Within r2SCAN, the (101) surface of IrCo4Al5 in P4/mmm (11.2 Å film) is found to have a magnetic moment per atom of 0.27 μB/atom. Ba4ZrTaRu2O12 in R-3m was studied in PBEsol, where its magnetic moment per atom equals 0.15 μB/atom. Within PBEsol, Sc3URe8 in P3m1 is found to have a magnetic moment per atom of 0.09 μB/atom. Ni2AuCu in I-4m2 was studied in LDA, where its magnetic moment per atom equals 0.14 μB/atom. The (110) surface of Rh2CoAl in Fm-3m (8.3 Å film) was studied in rMS-RPBEl, where its magnetic moment per atom equals 0.75 μB/atom. Within PBEsol, the (110) surface of CoPtZn2 in Fm-3m (6.2 Å film) is found to have a magnetic moment per atom of 0.26 μB/atom. monoclinic iron(III) arsenate in P21/c was studied in HISS (remark: not the ground state), where its magnetic moment per atom equals 0.83 μB/atom. The (110) surface of Ti3Co5Al2 in P4/mmm (4.1 Å film) was studied in PBEsol, where its magnetic moment per atom equals 0.00 μB/atom. Within GAM, NaSmSe2 in R-3m is found to have a magnetic moment per atom of 1.25 μB/atom. Within LDA, the (11-20) surface plane of IrCo2Ni in P-6m2 (d_slab = 5.2 Å) is found to have a magnetic moment per atom of 1.24 μB/atom. Within PBEsol+U, NiV2O6 (nickel(II) metavanadate) in Amm2 is found to have a magnetic moment per atom of 0.22 μB/atom. GdPd2SiGe in Cmcm was studied in BEEF-vdW, where its magnetic moment per atom equals 1.40 μB/atom. The (001) surface plane of Y2NiF8 in C2/m (d_slab = 8.6 Å) was studied in r2SCAN, where its magnetic moment per atom equals 0.18 μB/atom. In experiments on Fe0.25Ni0.75 (Pm-3m), the saturation moment per atom is 1.22 μB (single crystal, 300 K, atomically ordered, volume magnetization). Ni3Fe in P4/nmm was studied in r2SCAN+rVV10, where its magnetic moment per atom equals 1.23 μB/atom. Within PBEsol, the (100) surface plane of UIr2Si2 in P4/nmm (d_slab = 6.1 Å) (remark: not the ground state) is found to have a magnetic moment per atom of 0.44 μB/atom. Ni3PdAu2Zn2 in Fmmm was studied in r2SCAN, where its magnetic moment per atom equals 0.16 μB/atom. Hf3Ir3Co3Al2In in Imm2 was studied in BLYP, where its magnetic moment per atom equals 0.25 μB/atom. Within r2SCAN, the (110) surface plane of Pt5NiCu4 in P4/mmm (d_slab = 3.8 Å) is found to have a magnetic moment per atom of 0.26 μB/atom. MnAu4Ag in P4/mmm was studied in HSE06 (remark: not the ground state), where its magnetic moment per atom equals 0.76 μB/atom. The (11-20) surface plane of RbCrVCl6 in P312 (d_slab = 12.4 Å) was studied in r2SCAN+rVV10, where its magnetic moment per atom equals 0.67 μB/atom. Tl2MnBr6 in Fm-3m was studied in HSE06, where its magnetic moment per atom equals 0.33 μB/atom. Within mBEEF, the (11-20) surface of KCrS2 in P-3m1 (5.4 Å film) is found to have a magnetic moment per atom of 0.58 μB/atom. The (110) surface plane of Hf2NiAg3 in P4mm (d_slab = 7.2 Å) was studied in r2SCAN (remark: doubtful: a missing or small moment may come from starting with too little spin, or none), where its magnetic moment per atom equals 0.00 μB/atom. A (001) film of MoRu6 (about 12 Å thick ({210} on the underlying cubic axes), with Co for the outermost Ru) was studied in LDA, where its magnetic moment per atom equals 0.16 μB/atom.